Within r2SCAN, monoclinic NiSi3Zr3(20-1) surface (C2/m, No. 12) (spin polarization neglected) is found to have an electron work function of 3.07 eV.
hexagonal Os2Zr(21-30) surface (P6_3/mmc, No. 194) was studied in r2SCAN, where its electron work function equals 4.28 eV.
hexagonal BNi4Sr(10-11) surface (P6/mmm, No. 191) (spin polarization neglected) was studied in r2SCAN, where its electron work function equals 3.16 eV.
The (10-10) surface of LaNi2 (P63/mmc) (no spin) was studied in r2SCAN, where its electron work function equals 2.67 eV.
monoclinic As3Cu2ScZr(102) surface (P2_1/m, No. 11) was studied in r2SCAN, where its electron work function equals 4.48 eV.
Within PBEsol, orthorhombic AlGeHf2(110) surface (Amm2, No. 38) is found to have an electron work function of 4.42 eV.
Within r2SCAN, monoclinic ReSi4V(10-1) surface (C2/m, No. 12) is found to have an electron work function of 5.01 eV.
The (001) surface of BaZr2Ir4Al2 (P4/nmm) was studied in r2SCAN, where its electron work function equals 1.97 eV.
Within PBEsol, orthorhombic La2NiZn2(010) surface (Cmcm, No. 63) (spin polarization neglected) is found to have an electron work function of 2.55 eV.
orthorhombic AsSi3Ta2(010) surface (Cmcm, No. 63) was studied in r2SCAN, where its electron work function equals 5.16 eV.
Within r2SCAN, the (010) surface of Cu11Sb3 (Amm2) is found to have an electron work function of 4.64 eV.
Within r2SCAN, monoclinic trititanium pentaoxide(10-3) surface (C2/m, No. 12) is found to have an electron work function of 3.44 eV.